| formula | space group | case | method | remark | result |
|---|---|---|---|---|---|
| amorphous Si₃N₄ with 4.3×10¹⁴ cm⁻² NH₂ and 4.3×10¹⁴ cm⁻² NH | - | reaction N-H* + HfCp2Me2 → N-Hf(C5H5)2Me* + CH4 (HfCp2Me2 = bis(cyclopentadienyl)dimethylhafnium) at a full inhibitor layer of butanal (bound by butanal → C4H8O*; 0.9 per nm²), supercell area 1.16 nm², p_gas = 10 Pa | transition-state theory on r2SCAN+rVV10 | not checked against measurements; its edge-sharing tetrahedra may be unusually reactive; one patch of a glass that a learned potential made; the slab has a lower form; with estimated vibrations | Arrhenius activation energy at 250 °C, relative to the adsorbed state 0.87 eV; log₁₀ of the Arrhenius prefactor for the surface reaction starting from the adsorbed state, in s⁻¹, at 250 °C 10.9; log10 of the surface reaction rate constant relative to the adsorbed state, k in s⁻¹, T = 250 °C 2.5; log10(k_−1/s⁻¹) for the reverse step at 250 °C -7.1; lg of the reactive collision probability at the surface at 250 °C -7.8 |
| gas-phase reaction Mn(iPr-amd)2 + HF → MnF(iPr-amd) + HiPr-amd | - | iPr-amd: N,N'-diisopropylacetamidinato | ωB97M(2)//PBE0-D3(BJ) | not checked against measurements | heat of reaction at 298 K (ΔH, negative if exothermic) 4.2 kJ/mol |
| c-indium oxide | - | substitutional nitrogen impurity at the oxygen site, charge +2, C1 symmetry, local vibrational mode: the only one, mainly a stretch of O-N | r2SCAN | - | fraction of the mode's kinetic energy localized on the defect's N atom 0.54; fractional contribution to the kinetic energy of the mode from one oxygen atom located 1.41 Å from the defect nitrogen 0.46; displacement angle θ relative to ⟨110⟩ (defect N) 5 degrees |
| a-Ga₂O₃:Cl_i | - | site where it sits as a chloride ion in charge state -1, Cl bonded to two Ga atoms at 2.30 and 2.56 Å, EF at the CBM, relative to ½Cl₂ | HSE06 (relaxed in HSE06) | a learned potential made the glass; not checked against measurements; one site in one model | E_f (q = -1) -0.87 eV |
| CuAl | C2/m | (100) face, outer planes as cut: Al/Cu/AlCu/Cu at depths of 0.0/0.1/1.2/2.3 Å, axes: 12.1 × 4.1 × 6.9 Å | RPBE//rev-vdW-DF2 | not checked against measurements | electron work function 4.01 eV |
| amorphous phase of In-Ga-Zn-O with 2:1:1 cation stoichiometry | - | O atom (bonded to 2 In, 1 Ga and 1 Zn; 3.42 Å from the defect) at an O vacancy (charge 0; the missing O was bonded to 2 In, 1 Ga and 1 Zn; nearest metals Zn at 1.4 Å, In at 2.3 Å, In at 2.4 Å, Ga at 2.4 Å and Zn at 3.5 Å) | r2SCAN | such values missed their lab check; a learned potential made the glass; it may ionize in a larger cell | ¹⁷O QCC (C_Q) -2.41 MHz; EFG tensor asymmetry 0.32 |
| MeCp adsorbed on Ru(0001) | - | - | rev-vdW-DF2 | - | shortest adsorbate-to-substrate C–Ru bond distance 2.15 Å; longest C-C bond length in the adsorbate 1.51 Å |
| the gas-phase reaction SiMe2F2 → SiMe2F + F | - | - | PBE0-D3(BJ) | - | Si-F bond length to the leaving ligand in the reactant 1.597 Å; summed Wiberg-Mayer bond order to the departing ligand 0.67; relaxed force constant of the cleaved bond, before cleavage 517 N/m; Σq_Bader over the atoms of the leaving ligand, reactant state -0.86 e; De to unrelaxed fragments 664 kJ/mol |
| bond scission in adsorbed AlH(N(CH₃)₂) yielding the adsorbates AlH and N(CH₃)₂ on the Mo(110) facet | - | - | optB88-vdW//rev-vdW-DF2 | the same calculation in rev-vdW-DF2 missed its lab check; a bond is so stretched that an adsorbate may be little more than its pieces; the barrier may be far too high, as the path may not begin at the reactant's lowest pose | barrier height from the adsorbed reactant to the transition state 0.55 eV |
| baddeleyite-type (P21/c) Hf₀.₅Zr₀.₅O₂ with Si substituting 6.25% of the cations and uncompensated vacancies on 3.12% of the O sites | - | zero stress, one Hf₁₅Zr₁₅Si₂O₆₂ special quasirandom structure (SQS) | r2SCAN+rVV10 | - | effective coordination number of silicon 3.4; average first-shell bond length of Si 1.753 Å; effective coordination number of hafnium 6.5; average first-shell bond length of Hf 2.117 Å; effective coordination number of zirconium 6.3; average first-shell bond length of Zr 2.126 Å |
| RuAl(110) with 4.0 F per nm² on its terrace | - | etch step *AlF + *F → AlF2(g) (the Al is an adatom, and takes F from the terrace), A = 1.00 nm² per surface cell | r2SCAN+rVV10 | not checked against measurements; its electronic state is in doubt; r2SCAN+rVV10's magnetism here may be an artefact; the open-shell product is less sure | energy change on desorption of the gaseous product 3.44 eV |
| gaseous Fe(CO)3 | - | name: tricarbonyliron | B2GP-PLYP-D3(BJ)//ωB97X-D3(BJ) | not checked against measurements; spin-contaminated; a ground state's spin is unsure | adiabatic electron affinity Eea 1.48 eV |